Computed values

With PBEsol, we obtain for PbCdSn₂Se₂S₂ (C2/m, monoclinic) (remark: doubtful: the cell and its end members may not have kept one structure) a ΔH_mix relative to PbCdSn₂Se₄ (C2/m) and PbCdSn₂S₄ (C2/m) of 3.039 meV per atom.